Calculations on N1 Ti1 V2 (P4/nmm, #129) with PET-OMat-S (machine-learned potential) yield an atomic volume of 11.8 Å³ per atom.
With HISS, we obtain for ordered In0.5Al0.5N (P-3m1, #164) a calculated minimum direct band gap of 3.294 eV and a m_h* (harmonic average over directions) of 0.910 m0. In the lab, In0.5Al0.5N (alloy, wurtzite, P63mc) shows an optical gap of 2.56 eV (film, sputtered on sapphire, degenerate n-type 10^20-10^21 cm-3, Burstein-Moss shifted).
Calculations on Al4 Ni3 Ru1 (P4/mmm, #123) with HSE06 yield a B_0 of 186 GPa.
Calculations on Hf1 Ni1 Rh1 Zn1 (I-4m2, #119) with PET-OMat-S (machine-learned potential) yield a lowest optical phonon frequency at Γ (imaginary shown as negative) of 126.2 1/cm.
With r2SCAN+rVV10, we obtain for Ga2 Se2 Te1 (R3m, #160) (on the lattice of Sb2Se2Te) a calculated energy gap of 0.00 eV.
Calculations on Cu5 Sb1 Sc1 (P4/mmm, #123) with PET-MAD-S 1.6 (machine-learned potential) yield a lowest optical phonon frequency at Γ (imaginary shown as negative) of 73.33 1/cm.
With r2SCAN, we obtain for Al2 In1 N4 Sc1 (C2/m, #12) an electron effective mass of 0.61 m0.
With PBEsol, we obtain for K2 Pd1 S2 (Pbam, #55) a B_0 of 36 GPa.